First-principles data

compound & case & theory & remark & result \\
\hline
α-cristobalite SiO2(101) with 4.9 single silanols per nm² & band of the torsion of OH bonded to Hf (one mode per cell) at the reacting site before the step Hf-O-H* + AlMe3 → Hf-O-AlMe2* + CH4 (earlier: HfCl4 binds at O-H and loses Cl as HCl, then H2O replaces the grafted group's Cl with OH, releasing HCl (three times)), 1.6 nm² cell & DFT-PBEsol & not checked against measurements; less sure, as it couples to atoms that were held; rough, from few k-points & integrated IR absorption intensity per cell, summed over both in-plane polarisations 11 km/mol \\
Ru(acac)2(CO)2 adsorbed on Ru(10-15) precovered with 5.9 O per nm² & 1.69 nm² cell, acac: acetylacetonate & rev-vdW-DF2 & this method missed its lab check on clean surfaces; the layer rearranges into a higher form than its reference, and a lower one may exist; an adsorbed state may be short-lived; the search may have missed a lower arrangement of the layer & change in adsorption energy relative to the clean surface (positive = weaker binding) 1.63 eV \\
amorphous In-Ga-Zn-O (In:Ga:Zn = 1:1:4) & O atom (bonded to 2 In and 2 Zn; 3.08 Å from the defect) at an O vacancy holding one H (charge +1; as H on metal; the missing O was bonded to 1 Ga and 2 Zn; nearest metals Ga at 1.8 Å, Zn at 2.1 Å, Zn at 2.8 Å, Zn at 3.2 Å and Zn at 3.3 Å) & DFT (r2SCAN) & such values missed their lab check; a learned potential made the glass; the sign means little, as η is near 1 & ¹⁷O quadrupolar coupling constant C_Q -2.53 MHz; EFG tensor asymmetry 0.96 \\
monoclinic HfO$_2$ & Sn at the Hf position adjacent to Ta at the Hf position (Sn$_\text{Hf}$–Ta$_\text{Hf}$), charge 0, spin 1/2, about C1 symmetry, nucleus: Sn with 7 O at 2.05 to 2.44 Å, part of the defect and with the most spin & DD-PBE0 on HSE06 geometries & this charge is never the stable one; the isotropic part lacks core polarization & isotropic component of the tin-119 hyperfine tensor -23957 MHz; axial component b of the tin-119 hyperfine tensor (A∥ = A$_{iso}$ + 2b) -58.7 MHz \\